Calculated properties

MoOI surface species on a Mo$_5$Si$_3$(110) slab with silicon termination was studied in r²SCAN+rVV10//rev-vdW-DF2 (remark: the same calculation in rev-vdW-DF2 missed its lab check on binding energies), where its harmonic free energy of adsorption at 10 Pa (200 °C) equals -3.88 eV, its harmonic free energy of adsorption at 10 Pa (300 °C) equals -3.57 eV and its harmonic free energy of adsorption at 10 Pa (400 °C) equals -3.27 eV. Al(EtCp)Cl2 adsorbed on Al-terminated NiAl(100) was studied in optB88-vdW//rev-vdW-DF2 (remark: the same calculation in rev-vdW-DF2 missed its lab check on binding energies; an adsorbate's ring lies on the surface, and has nearly left its metal), where its harmonic free energy of adsorption at 10 Pa (200 °C) equals -2.02 eV, its harmonic free energy of adsorption at 10 Pa (300 °C) equals -1.72 eV and its harmonic free energy of adsorption at 10 Pa (400 °C) equals -1.43 eV. Within optB88-vdW//rev-vdW-DF2, Ru(chd)(CO)3 adsorbed on Ru/Si-terminated CsCl-type RuSi(110) (chd: 1,3-cyclohexadiene) (remark: the same calculation in rev-vdW-DF2 missed its lab check on binding energies) is found to have a harmonic free energy of adsorption at 10 Pa (200 °C) of -0.34 eV, a harmonic free energy of adsorption at 10 Pa (300 °C) of -0.03 eV and a harmonic free energy of adsorption at 10 Pa (400 °C) of 0.27 eV. adsorbed BHF$_2$ on Rh(100) was studied in rev-vdW-DF2 (remark: this method missed its lab check on binding energies; some starts fell apart, so it may be short-lived), where its harmonic free energy of adsorption at 10 Pa (200 °C) equals 0.91 eV, its harmonic free energy of adsorption at 10 Pa (300 °C) equals 1.11 eV and its harmonic free energy of adsorption at 10 Pa (400 °C) equals 1.30 eV. CH$_2$NCCH adsorbed on η2-CuAl(001) terminated by Al and Cu (axes b < c < a) was studied in rev-vdW-DF2 (remark: this method missed its lab check on binding energies), where its harmonic free energy of adsorption at 10 Pa (200 °C) equals -2.03 eV, its harmonic free energy of adsorption at 10 Pa (300 °C) equals -1.73 eV and its harmonic free energy of adsorption at 10 Pa (400 °C) equals -1.44 eV. Within optB88-vdW//rev-vdW-DF2, c-[CH(CH$_2$CH$_3$)CH$_2$CH$_2$CH$_2$CH$_2$] adsorbed on Ni$_2$Al$_3$(10$\bar{1}$1) with Al termination (remark: the same calculation in rev-vdW-DF2 missed its lab check on binding energies) is found to have a harmonic free energy of adsorption at 10 Pa (200 °C) of 0.53 eV, a harmonic free energy of adsorption at 10 Pa (300 °C) of 0.78 eV and a harmonic free energy of adsorption at 10 Pa (400 °C) of 1.02 eV. Al(CH3CH(CH2)CH3)Cl2 adsorbed on Al/Ru-terminated RuAl(110) was studied in rev-vdW-DF2 (remark: this method missed its lab check on binding energies), where its harmonic free energy of adsorption at 10 Pa (200 °C) equals -1.15 eV, its harmonic free energy of adsorption at 10 Pa (300 °C) equals -0.86 eV and its harmonic free energy of adsorption at 10 Pa (400 °C) equals -0.57 eV. Within optB88-vdW//rev-vdW-DF2, cyclo[CH(SiCl$_3$)CHCHCHCH] adsorbed on Si/Ti-terminated C54-TiSi$_2$(131) (axes a < b < c) (remark: the same calculation in rev-vdW-DF2 missed its lab check on binding energies; some starts fell apart, so it may be short-lived) is found to have a harmonic free energy of adsorption at 10 Pa (200 °C) of -0.46 eV, a harmonic free energy of adsorption at 10 Pa (300 °C) of -0.16 eV and a harmonic free energy of adsorption at 10 Pa (400 °C) of 0.14 eV. Within rev-vdW-DF2, adsorbed (CH$_3$)$_3$CNH$_2$ on Pt(111) (remark: this method missed its lab check on binding energies) is found to have a harmonic free energy of adsorption at 10 Pa (200 °C) of -0.23 eV, a harmonic free energy of adsorption at 10 Pa (300 °C) of 0.03 eV and a harmonic free energy of adsorption at 10 Pa (400 °C) of 0.29 eV. Within rev-vdW-DF2, SiCl$_2$F$_2$ adsorbed on the Co/Si termination of CoSi$_2$(110) (remark: this method missed its lab check on binding energies) is found to have a harmonic free energy of adsorption at 10 Pa (200 °C) of 0.86 eV, a harmonic free energy of adsorption at 10 Pa (300 °C) of 1.09 eV and a harmonic free energy of adsorption at 10 Pa (400 °C) of 1.33 eV. Within rev-vdW-DF2, CO$_2$ adsorbate on Al/Cu-terminated θ-phase CuAl$_2$(101) (remark: this method missed its lab check on binding energies) is found to have a harmonic free energy of adsorption at 10 Pa (200 °C) of 0.44 eV, a harmonic free energy of adsorption at 10 Pa (300 °C) of 0.69 eV and a harmonic free energy of adsorption at 10 Pa (400 °C) of 0.94 eV. HCHO adsorbed on Al-terminated D023-ZrAl3(110) was studied in RPBE//rev-vdW-DF2 (remark: the same calculation in rev-vdW-DF2 missed its lab check on binding energies), where its harmonic free energy of adsorption at 10 Pa (200 °C) equals -0.10 eV, its harmonic free energy of adsorption at 10 Pa (300 °C) equals 0.15 eV and its harmonic free energy of adsorption at 10 Pa (400 °C) equals 0.40 eV. Ni(dmap)2 adsorbed on Ni/Si-terminated NiSi(111) (dmap: 1-dimethylamino-2-propoxide) was studied in optB88-vdW//rev-vdW-DF2 (remark: the same calculation in rev-vdW-DF2 missed its lab check on binding energies; some starts fell apart, so it may be short-lived), where its harmonic free energy of adsorption at 10 Pa (200 °C) equals -3.51 eV, its harmonic free energy of adsorption at 10 Pa (300 °C) equals -3.24 eV and its harmonic free energy of adsorption at 10 Pa (400 °C) equals -2.97 eV. Within optB88-vdW//rev-vdW-DF2, Al(Me-amd)(C$_2$H$_5$)$_2$ adsorbed on Al/Co-terminated CoAl(110) (Me-amd: N,N'-dimethylacetamidinate) (remark: the same calculation in rev-vdW-DF2 missed its lab check on binding energies) is found to have a harmonic free energy of adsorption at 10 Pa (200 °C) of -0.28 eV and a harmonic free energy of adsorption at 10 Pa (300 °C) of 0.07 eV. SiI$_4$ adsorbed on the Si/Ti termination of Ti$_5$Si$_3$(0001) was studied in RPBE//rev-vdW-DF2 (remark: the same calculation in rev-vdW-DF2 missed its lab check on binding energies; the program warned about an electronic state; some starts fell apart, so it may be short-lived), where its harmonic free energy of adsorption at 10 Pa (200 °C) equals 0.44 eV, its harmonic free energy of adsorption at 10 Pa (300 °C) equals 0.70 eV and its harmonic free energy of adsorption at 10 Pa (400 °C) equals 0.95 eV.